DFT results

| Compound | Functional | Closest Mo(ads)–Si(surf) contact [Å] | Shortest adsorbate-surface Mo-Mo bond length [Å] | Closest Br(ads)–Mo(surf) contact [Å] | Closest O(ads)–Si(surf) contact [Å] | Closest O(ads)–Mo(surf) contact [Å] | Largest Mo-Br bond length inside the adsorbate [Å] |
|---|---|---|---|---|---|---|---|
| MoOBr2 adsorbed on Mo/Si-terminated tetragonal MoSi2(110) | rev-vdW-DF2 | 2.28 | 2.74 | 2.66 | 1.75 | 2.11 | 2.82 |